First-principles data

triclinic Hf8CN5 [P1, triclinic], O(N) defect (site 4 of 5), 1 in 10
functional: r2SCAN+rVV10
energy of substitution: -1.4 eV